{"formula": "H loss from cyclo[CCCH₂CH₂CHCHCH₂CH]* to the surface, giving cyclo[CCCH₂CHCHCHCH₂CH]* + H*, on Rh(211)", "xc": "harmonic transition-state theory on optB88-vdW//rev-vdW-DF2", "remark": "the same calculation in rev-vdW-DF2 missed its lab check on barriers", "log10 of the forward rate constant in s⁻¹ (200 °C)": 6.6, "log10 of the forward rate constant in s⁻¹ (300 °C)": 7.7, "log10 of the forward rate constant in s⁻¹ (400 °C)": 8.5, "log10 of the backward rate constant in s⁻¹ (300 °C, per site at unit coverages)": 5.9}
{"formula": "gas-phase reaction TaCl4(NSi2H6) → TaCl4 + NSi2H6", "case": "NSi2H6: disilylamido", "xc": "a collision-limit estimate on r2SCAN-D4//PBE0-D3(BJ)", "remark": "not checked against measurements", "log10 of an upper bound on the high-pressure rate constant in s⁻¹ (200 °C)": -18.7, "log10 of an upper bound on the high-pressure rate constant in s⁻¹ (300 °C)": -12.0, "log10 of an upper bound on the high-pressure rate constant in s⁻¹ (400 °C)": -7.3}
{"formula": "an α-In2Se3-type monolayer of Ga2Se3", "case": "at +2% biaxial strain, uniform polarization reversal at fixed lattice, at the transition state", "xc": "r2SCAN+rVV10", "remark": "not checked against measurements", "shortest Ga-Se distance (Ga with 4 neighbors) [Å]": 2.32, "longest Ga-Se distance (Ga with 4 neighbors) [Å]": 2.49, "shortest Ga-Se distance (Ga with 6 neighbors) [Å]": 2.43, "longest Ga-Se distance (Ga with 6 neighbors) [Å]": 3.11}
{"formula": "reaction Pt(cod)* → Pt(cyclo[CH2CH2CHCHCH2CHCHCH])* + H* on Si-terminated PtSi(011) (axes b < a < c)", "case": "cod: 1,5-cyclooctadiene", "xc": "RPBE//rev-vdW-DF2", "remark": "this method puts whole depositions too far uphill", "reaction energy (each species adsorbed separately) [eV]": -0.06}
{"formula": "aqueous CH2N4", "case": "singlet, protonated at ring N; ligand, in any protonation state: tetrazolate", "xc": "ωB97M-V/SMD//B3LYP-D4 with no outer waters", "intrinsic atomic orbital charge on the most negative donor atom [e]": -0.33, "intrinsic atomic orbital charge on the most positive H [e]": 0.394}
{"formula": "polar orthorhombic (Pca21) ZrO2 with Sc on 6.25% of the cation sites and compensating vacancies on 1.56% of the O sites", "case": "(111) film at +2% biaxial strain, one quasi-random Zr30Sc2O63 cell, uniform polarization reversal with the polar and spacer layers swapping roles", "xc": "DFT (r2SCAN)", "remark": "the same calculation in r2SCAN+rVV10 missed its lab check; real films switch at far lower fields", "intrinsic coercive field from the path's steepest slope (forward) [MV/cm]": 5.4, "intrinsic coercive field from the path's steepest slope (backward) [MV/cm]": 4.6}
{"formula": "P42/nmc tetragonal ZrO₂ containing 3.12% gadolinium and 3.12% niobium on the metal sites", "case": "zero pressure, one Zr₃₀GdNbO₆₄ SQS", "xc": "DFT (PBEsol)", "remark": "not checked against measurements; 4f levels left out", "calculated band gap (counting any defect levels) [eV]": 3.5}
{"formula": "a-Ta₂O₅ (4.7 OH/nm²)", "case": "tetrakis(dimethylamido)hafnium adsorbed on a full inhibitor layer of bis(dimethylamino)dimethylsilane (bound by SiMe2(NMe2)2 + H* → SiC4H12N* + C2H7N; 3.1 per nm²), less one molecule per cell,, slab cell with a surface area of 1.27 nm²", "xc": "HSE06-D3(BJ)//r2SCAN+rVV10", "remark": "not checked against measurements; one patch of a glass that a learned potential made; the slab has a lower form", "molecular adsorption energy (negative if bound) [eV]": -0.96}
{"formula": "HfO₂ (Pca2₁)", "case": "stress-free, uniform polarization reversal through the tetragonal structure", "xc": "r2SCAN+rVV10", "volume per cation site (at the transition state) [Å³]": 33.14, "calculated band gap (at the transition state) [eV]": 5.2}
{"formula": "inward migration of fluorine at the Al/Ir-terminated (110) surface of IrAl", "case": "fluorine at 2.0 atoms per nm², moving from its lowest energy minimum at depths up to 2.15 Å to its lowest at depths of 2.15 to 4.3 Å", "xc": "r2SCAN+rVV10 + harmonic transition-state theory on rescaled rev-vdW-DF2 geometries and vibrations", "remark": "not checked against measurements; a whole plane shifted sideways, so it may depend on the slab's size", "log10 of the rate constant in s⁻¹ (200 °C)": 4.8, "log10 of the rate constant in s⁻¹ (300 °C)": 6.2, "log10 of the rate constant in s⁻¹ (400 °C)": 7.1}
{"formula": "amorphous Si₃N₄ with surface densities of 4.3 NH₂ and 4.3 NH per nm²", "case": "reaction Zr(NMe2)4 → ZrC8H24N4* (in which the surface's N-Si bond parts; Zr(NMe2)4 = tetrakis(dimethylamido)zirconium), slab cell with a surface area of 1.16 nm²", "xc": "ωB97M-V//r2SCAN+rVV10", "remark": "r2SCAN+rVV10 missed its lab check on barriers; its edge-sharing tetrahedra may be unusually reactive; one patch of a glass that a learned potential made; the slab has a lower form", "activation barrier (from the adsorbed state) [eV]": 1.24, "transition-state energy (relative to the separated reactants) [eV]": -0.06}
{"formula": "bare TiN(100) surface relative to an amorphous Si₃N₄ surface with NH₂ and NH densities of 4.3 and 4.3 nm⁻²", "case": "initial uptake of SiH3(NSi2H6) with no inhibitor, under 10 Pa of precursor", "xc": "transition-state theory on rev-vdW-DF2//r2SCAN+rVV10 (no better than guessing on published processes)", "remark": "this method missed its lab check on sticking probabilities; first steps on ideal surfaces, not a film's selectivity; one patch of a glass that a learned potential made; the slab has a lower form; this approach missed its lab check on selectivity; uptake on Si3N4 may be too low; uptake on TiN(100) may be too high", "log10 of the uptake rate on TiN(100) over that on Si3N4 (150 °C)": 9.0}